Formula & System & Functional & Remark & Ni 2p3/2 binding energy shift relative to the substrate peak [eV] \\
\hline
pristine NiSi(010) in the Pnma setting with b as the smallest lattice parameter & surface Ni atom (bonded to 5 Si, and to Ga of the adsorbate; 0.1 Å below the adsorbate-free surface's top heavy atom) beside intact adsorbed GaEt3, coverage 0.89 per nm² & RPBE ΔSCF on r²SCAN+rVV10 geometries & its lab check passed, but had no case like this; the thin slab distorts; the surface is metastable, as it has a lower form; partly dissociated, with a bond stretched by over 18%; at best metastable, as a reacted form is lower & -0.56 \\